Calculated properties

r2SCAN+rVV10 run on Eu3O(OH)4 [P-3m1] finished: perceptual lightness L* = 39, CIELAB a* (+ red, − green) = -2, b* value = 3, chroma C* = 4
r2SCAN run on V4CAs2 [Pbam] (remark: metallic, and in good metals electrons carry most of the heat) finished: ratio of bulk to shear moduli (K/G) = 1.46, compressional wave velocity = 6.70 km s⁻¹, shear-wave speed cs = 4.00 km s⁻¹, mean sound velocity vm = 4.43 km s⁻¹, ΘD = 560 K, minimum phonon thermal conductivity = 1.5 W/mK
r2SCAN+U run on Na3V3O8 [C2/m] finished: magnetic moment = 0.00 μB per atom
r2SCAN run on PbLaPaO2 [I4mm] finished: Drude plasma energy ħΩ_p = 2.94 eV, rms Fermi velocity ⟨v_F²⟩^(1/2) = 3.09 ×10⁵ m/s, resistivity–mean free path product (ρλ) = 24.8 ×10⁻¹⁶ Ω m², minimum plasma frequency = 1.17 eV, maximum Drude plasma frequency = 3.51 eV, ρλ along the most favorable axis = 19.2 ×10⁻¹⁶ Ω m²
HSE06 run on K3USb3Se8 [R-3m] finished: calculated bandgap energy = 1.52 eV
r2SCAN run on LiZnAsS4 [I-4] finished: hull distance = 41 meV atom⁻¹, cohesive energy Ec = 3.18 eV atom⁻¹, density ρ = 2.93 g/cm3
r2SCAN+SOC run on NaGeSbO5 [Pna21] finished: magnitude of the valence-band spin splitting = 0.00 meV, conduction band spin-splitting energy = 0.00 meV
HSE06 run on Sr2GaTiS5 [Cmc21] finished: highest Ti on-site moment magnitude within atom-centered spheres = 0.81 μ_B
r2SCAN+rVV10 shifted to the HSE06 gap run on RbTlAu2S2 [Amm2] finished: na(589 nm) = 2.96, index of refraction for b-polarized light (589 nm) = 2.63, n (E ∥ c, λ = 589 nm) = 2.78
r2SCAN+rVV10 run on Bi2Ta3Se6 [P63/mcm] finished: DOS at EF with SOC = 0.35 per eV per atom
r2SCAN run on Al6Am4O12Te [I-43m] finished: abs(m_spin) on Am (SOC) = 5.99 μ_B, net spin magnetisation including spin-orbit coupling = 27.38 μB per formula unit
HSE06 run on MnSc2Se4 [C2/m] finished: calculated bandgap energy = 1.69 eV
r2SCAN run on Sr2Au3Ga [Pmm2] finished: volume = 25.3 Å3/atom
r2SCAN run on UIrSi3 [I4mm] finished: DOS at EF with SOC = 0.44 per eV per atom
r2SCAN+rVV10 run on C6H7NO6S2 [P-1] finished: 2p-projected electron count per N site in the occupied bands = 3.4, barycentre of the filled part of the N 2p band referenced to the valence band edge Ev = -4.41 eV, 3p-projected electron count per S site in the occupied bands = 1.7, barycentre of the filled part of the S 3p band referenced to the valence band edge Ev = -7.01 eV
r2SCAN+rVV10 run on C6H18Cl4MnN2 [P21/c] finished: EFG Vzz (N) = 1.84 ×10²¹ V/m², quadrupole asymmetry parameter for nitrogen = 0.17, N quadrupolar coupling magnitude = 0.911 MHz, highest N NQR frequency = 0.723 MHz, EFG Vzz (Mn) = -2.71 ×10²¹ V/m², quadrupole asymmetry parameter for manganese = 0.30
r2SCAN+rVV10 run on In2GeSe [I-42d] finished: minimum indium–germanium bond distance d_min = 2.59 angstrom, minimum indium–selenium bond distance d_min = 2.74 angstrom
r2SCAN+U run on KAgPuCl6 [P-31c] finished: formation energy = -1.79 eV atom⁻¹
r2SCAN run on Sc2Mn2Co15 [R-3m] finished: volume = 12.4 Å3/atom
r2SCAN+rVV10 run on C4H8Cl3MoO2 [P-1] finished: magnetic moment = 0.00 μB per atom
r2SCAN+rVV10 run on C18H14ClP [P-1] finished: electron effective mass along a direction 20° from [1−11] = 3.0 m₀, electron effective mass along a direction 20° from [111] = 5.0 m₀, electron effective mass along a direction 18° from [11−1] = 5.9 m₀
r2SCAN run on Au5Al3 [P4/mmm] finished: optical dielectric constant (real part, 633 nm) = -8.2, imaginary relative permittivity (2nk) at 633 nm = 20
HSE06 run on RaZnAm2S5 [I4/mcm] finished: calculated bandgap energy = 1.25 eV
r2SCAN run on BaSn2BrF5 [P4/nmm] finished: energy separation ΔE to the next valence band = 0.00 eV